First-principles data

melt-quenched amorphous Te0.84In0.16
functional: r2SCAN with HSE06's shift
remark: a learned potential made the glass
index of refraction (n) for 1550 nm light: 4.602